First-principles data

DFT (PBE) run on Ba₂SrTi₃O₉ [Pmm2, no. 25], -3.6% [001] uniaxial strain finished: longest center-to-vertex distance in the Sr coordination polyhedron = 3.444 Å, mean lateral strain ε_lat = 0.826 %
LAK run on Ca4PdO6 [R-3c], -1.2% biaxial strain in the (0001) plane finished: computed minimum vertical band gap = 2.239 eV
MACE-MPA-0 (machine-learned potential) run on Mg₆SeTe₅ [P3m1, no. 156] finished: compression modulus = 39 GPa
DFT (PBE) run on MgMnZnN₃ [Cc, no. 9], biaxially strained by +1.2% in the (100) plane finished: longest center-to-vertex distance in the Mg coordination polyhedron = 2.132 Å, strain component in the direction normal to (100) = -0.954 %
DFT (PBE) run on LuCo₄B [P6/mmm, no. 191] finished: max. atomic spin moment ms = 1.650 μB
SevenNet-0 (machine-learned potential) run on ordered W₀.₅Mo₀.₅O₃ [P2₁/m, no. 11], biaxially strained by -1% in the (001) plane finished: volume per atom = 14 Å³/atom
r2SCAN meta-GGA run on Ta₂O₅ [Cmmm, no. 65] finished: enthalpy of formation = -3.1 eV per atom [measured: Ta2O5 (phase not stated): formation enthalpy -488.8 kcal/mol (298 K, combustion calorimetry)]
HSEsol run on MgPb₃O₄ [I4mm, no. 107], biaxially strained by +0.75% in the (001) plane finished: computed energy band gap = 3.0 eV